Calculated properties

With PBEsol ΔSCF on r2SCAN+rVV10 geometries, we obtain for a surface Zr atom (bonded to 8 O; 1.9 Å below the adsorbate-free surface's top heavy atom) beside intact adsorbed Si(OEt)4 on monoclinic ZrO$_2$($\bar{1}$11) hydroxylated to 4.5 bridged OH groups/nm² (surface coverage 0.75 nm⁻²) (remark: its lab check passed, but had no case like this; its calibration, in a metal, may not carry over; a bond of the surface opens; less sure for a transition metal in a compound) an E$_B$(Zr 3d5/2) (adsorbate-free surface E$_{vac}$ = 0, calibrated to one experimental line) of 185.97 eV.
Calculations on a Zr atom (in C8H26N4Zr; bonded to 4 N, and to O of the surface) of reacted Zr(NMe2)4 (turned into C8H26N4Zr (with H2 from the slab, on O)) on hydroxylated ($\bar{1}$11) facet of m-HfO$_2$ bearing 2.3 terminal and 2.3 bridging OH groups plus 2.3 adsorbed H$_2$O per nm² (surface coverage 0.76 nm⁻²) with HSE06 ΔSCF on r2SCAN+rVV10 geometries (remark: its lab check passed, but had no case like this; its calibration, in a metal, may not carry over; other products may be lower; less sure for a transition metal in a compound) yield an E$_B$(Zr 3d5/2) (adsorbate-free surface E$_{vac}$ = 0, calibrated to one experimental line) of 186.48 eV.